DFT (r2SCAN) run on beta-Si3N4 in P63/m, Si on N's site next to a vacancy of N, charge 0, on the N site with 3 Si at 1.73 Å and the N site with 3 Si at 1.73 to 1.74 Å (remark: such values missed their lab check) finished: initial-state N 1s binding-energy shift from the perfect crystal (mean over 2 atoms 2.7 Å from the defect's centre) = -0.04 eV, initial-state N 1s binding-energy shift from the perfect crystal (mean over 2 atoms 2.9 Å from the defect's centre) = -0.15 eV, initial-state N 1s binding-energy shift from the perfect crystal (mean over 2 atoms 3.0 Å from the defect's centre) = 0.44 eV, initial-state N 1s binding-energy shift from the perfect crystal (one atom 3.2 Å from the defect's centre) = 0.51 eV, initial-state N 1s binding-energy shift from the perfect crystal (one atom 3.8 Å from the defect's centre, the lower in value of 2 sorts there) = -0.06 eV, initial-state N 1s binding-energy shift from the perfect crystal (mean over 2 atoms 3.8 Å from the defect's centre, the higher in value of 2 sorts there) = 0.08 eV